GGA-PBEsol predicts that L12 Ni3Pd [Pm-3m] has a lowest q = 0 optical phonon frequency ν_opt (minus sign if imaginary) of 170.8 cm-1.

SevenNet-0 (machine-learned potential) gives Mn3HgS3Te [Pmm2] (on the lattice of Mg3HgS3Te) a lowest q = 0 optical phonon frequency ν_opt (minus sign if imaginary) of 30.75 cm-1.

r²SCAN gives FeZnSn2O6 [R3] (remark: doubtful: the run may have ended in a false, metastable or unconverged electronic or spin state) a lowest q = 0 optical phonon frequency ν_opt (minus sign if imaginary) of -842.7 cm-1.

MACE-MPA-0 (machine-learned potential) predicts that SrZnSi [P63/mmc] (on the lattice of BaZnSi) has a lowest q = 0 optical phonon frequency ν_opt (minus sign if imaginary) of 66.02 cm-1.